- amorphous GeS2, reaction Ge-S + H2O → Ge-OH + H-S of one molecule with one Ge-S bond, at one 2.26 Å bond picked as typical, with the attacked Ge bonded to 4 S, and the leaving S to 2 Ge at an angle of 82° to the bond, in the product: r2SCAN+rVV10 (remark: a learned potential made the glass) Ge(attacked)–S(leaving) distance 3.91 Å, d(Ge–O) between the attacked atom and the O from the molecule 1.80 Å, distance d(O–H) between the molecule's O and the H being transferred 1.87 Å, S(leaving)–H(transferred) distance 1.36 Å